DFT results

We ran MACE-MPA-0 (machine-learned potential) on the (10-10) surface of CrRh2 (P63/mmc) (4.6 Å film) and found that its surface energy is 2.20 J/m2.
When the (100) surface of Sc₃Se₂S (Immm, no. 71) (film thickness 3.7 Å) is calculated with r2SCAN, the surface energy is 0.90 J/m2.
We ran HSE06 on the (110) surface of CuGeP₂ (I4̄2d, no. 122) (film thickness 7.5 Å) (remark: doubtful: it includes the strain energy of another functional's geometry) and found that its surface energy is 0.71 J/m2.
When the (100) surface of CaAg₂Ga₂ (P4/nmm, no. 129) (film thickness 8.6 Å) is calculated with SevenNet-0 (machine-learned potential), the surface energy is 0.63 J/m2.